First-principles data

- near-interface V_Mo in a-HfO₂/1L MoS₂, 3.1 Å into the monolayer MoS2 from interface 2, at a site bonded to 6 S: HSE06+D3(BJ) (remark: one site in one model; not converged with the cell's size; a broken-symmetry spin state; this method missed its lab check) vertical level above valence band of monolayer MoS2 (charge +3 to +2) 0.71 eV, relaxation energy after the vertical transition (charge +3 to +2) 0.08 eV, vertical level above valence band of monolayer MoS2 (charge +2 to +3) 0.17 eV, relaxation energy after the vertical transition (charge +2 to +3) 0.46 eV, mass-weighted displacement ΔQ between the charge states (+3/+2) 3.1 amu^½ Å